Simulation summary

Compound; Space group; System; Method; Remark; Result; lab value
HfYGe2N5; P21/m, No. 11; -; r2SCAN; -; volume 12 Å³/atom; -
Fe17Rb13O32; R3, No. 146; -; r2SCAN+U; -; volume 17 Å³/atom; -
2D layered perovskite Cs3Sb2I9; -; (10-12) facet; r2SCAN; -; surface energy 0.1 J/m2; -
SrCdInBi2; R-3m; -; r2SCAN; -; formation energy -0.5 eV/atom; -
Sb4Se5S; P-1; -; r2SCAN+rVV10; -; magnetic moment 0.0 μB/atom; -
B4C; Cm, No. 8; -; r2SCAN; -; formation energy -0.1 eV/atom; B4C (R-3m): formation enthalpy = -71 kJ/mol (298 K)
δ-TiN; -; -; the RPA on formation and cohesion (on r2SCAN's orbitals); from hcp Ti; formation energy by the RPA -1.76 eV per atom; formation enthalpy = -80.5 kcal/mol (face-centred cubic)
Th2CrN4; I4/mmm, No. 139; (101) facet; r2SCAN; -; surface energy 1.4 J/m2; -
Pd16Ni2B3; C2/m, No. 12; (11-3) facet; r2SCAN; -; surface energy 1.7 J/m2; -
IrNiMn4As; P4/mmm, No. 123; -; r2SCAN; -; "spin polarisation of a current along its best direction 6 %; largest altermagnetic splitting 1.37 eV; mean altermagnetic splitting 0.324 eV; lead of the best altermagnetic order over the best other 5.8 meV per magnetic atom"; -
Be2CON2; Pmc21; -; r2SCAN+rVV10; -; "density 2.85 g/cm³; energy above competing phases 24 meV/atom; cohesive energy 6.07 eV/atom"; -
Ca2GaSnN3; C2/m; -; r2SCAN; -; calculated band gap 1.9 eV; -
Nb3ScC3; P1, No. 1; -; r2SCAN; -; volume 13 Å³/atom; -
ReMgN3; Cmme, No. 67; -; HSE06; -; calculated least direct gap 1.48 eV; -
Pd2RhCo; P-6m2, No. 187; double counting: fixed, bands: r2scan, kelvin: 600; r2SCAN+DMFT at 600 K with a fixed double counting, paramagnetic; -; "paramagnet's gap by DMFT 0.0 eV; paramagnet's largest lasting local moment along one axis by DMFT 1.57 μB; largest instantaneous local moment along one axis by DMFT 1.88 μB"; -
WScAs3; P-1, No. 2; -; r2SCAN+rVV10; -; formation energy -0.6 eV/atom; -
ZnHgS2; Pna21, No. 33; (010) facet; r2SCAN+rVV10; -; surface energy 0.5 J/m2; -
LiIr2B; P4/mmm; -; r2SCAN; -; bulk modulus 197 GPa; -
Ir3ZrRhBi3O14; R-3m, No. 166; (11-20) facet; PBEsol; -; work function 4.6 eV; -
Ge2V3S6; R-3; -; r2SCAN; -; volume 19 Å³/atom; -
ZnCaSrGeS5; Pbca, No. 61; -; r2SCAN; -; formation energy -1.4 eV/atom; -
BiCdNa; P63mc, No. 186; -; r2SCAN+rVV10; -; volume 27 Å³/atom; -
Li2Mn4FeAlO8; Cc; -; r2SCAN+U; -; "largest atomic moment 4.01 μB; magnetisation 0.00 T; lead of parallel spins over the best other order -139 meV per magnetic atom"; -
NiMnTi2Si2; P21/m, No. 11; double counting: fixed, bands: pbesol, kelvin: 600; PBEsol+DMFT at 600 K with a fixed double counting, paramagnetic; -; "paramagnet's gap by DMFT 0.0 eV; mass enhancement by DMFT 2.35; electronic heat capacity coefficient γ by DMFT, per formula unit 31.6 mJ/(mol K²); lasting local moment by DMFT 1.48 μB; instantaneous local moment by DMFT 2.42 μB"; -